DFT results

r2SCAN+rVV10 with HSE06 band edges gives the orthorhombic MoO3 (100)/hexagonal CdSe (11-20) heterojunction a VBO (MoO3 − CdSe) of -2.51 eV and a CBO (MoO3 − CdSe) of -0.764 eV.